Calculated properties

| formula | symmetry | functional | ΔH_mix relative to Fr3RbAg4 (Pmmm) and Fr3RbCu4 (Pmmm) [meV atom⁻¹] |
|---|---|---|---|
| Ag1 Cu3 Fr3 Rb1 | Fmmm, #69 | HSE | 1.421 |